According to DFT-PBEsol, an Ir dopant on a Co site (IrCo) in CoPtNi₂Al₄ [P4mm, tetragonal] (1 in every 4 substituted) has a density of states within about 0.4 eV of the Fermi energy of 0.428 states/eV per atom, a total magnetic moment per cell of 0.000 Bohr magnetons and a highest spin moment of any atom of 0.000 Bohr magnetons.
At the OFR2 level, a neutral N interstitial defect (Nᵢ) in Zr₄TiC₅ [R3̄m, rhombohedral] (30-atom host supercell) shows a density of states within about 0.4 eV of the Fermi energy of 0.180 states/eV per atom.
At the DFT-PBEsol level, N substituting for S (next to 3 In and 1 Rh) in RhIn2S4 [Imma] (1 in 16) shows a density of states within about 0.4 eV of the Fermi energy of 0.234 states/eV per atom.
According to BLYP, a Mn dopant on a Ru site (MnRu) in RuRhPt₂Al₄ [P4mm, tetragonal] (1 in every 4 substituted) has a density of states within about 0.4 eV of the Fermi energy of 0.377 states/eV per atom, a spin polarisation of the electronic states near the Fermi level of -17.73 %, a total magnetic moment per cell of 2.121 Bohr magnetons and a highest spin moment of any atom of 2.200 Bohr magnetons.
According to DFT-HSE06, Co₂BiO₆ [P3̄1m, trigonal] has a density of states within about 0.4 eV of the Fermi energy of 0.231 states/eV per atom, a spin polarisation of the electronic states near the Fermi level of -88.69 % and a highest spin moment of any atom of 0.305 Bohr magnetons.
At the DFT-r2SCAN level, a Pb dopant on an Au site (PbAu) in L10 AuCu [P4/mmm, tetragonal] (1 in every 16 substituted) shows a density of states within about 0.4 eV of the Fermi energy of 0.271 states/eV per atom.
According to DFT-PBEsol, a Cu dopant on an Al site (CuAl) in Ni₃ZnAl₂ [P4/mmm, tetragonal] (1 in every 8 substituted) has a density of states within about 0.4 eV of the Fermi energy of 0.520 states/eV per atom.
According to DFT (LDA), a neutral Y vacancy (VY) in Mg₃Y₂Cu [R3̄m, rhombohedral] (24-atom host supercell) has a density of states within about 0.4 eV of the Fermi energy of 0.918 states/eV per atom.